1. PZT 50/50 (Pb₂ZrTiO₆) (R3m, No. 160), Re_Ti center: DFT (r2SCAN) (remark: this charge state isn't settled) Bader charge of the Re atom (defect charge +3) 3.15 e, Bader charge of the Re atom (defect charge +2) 2.90 e, Bader charge of the Re atom (defect charge +1) 2.63 e, Bader charge of the Re atom (defect charge 0) 2.33 e, Bader charge of the Re atom (defect charge -3) 1.87 e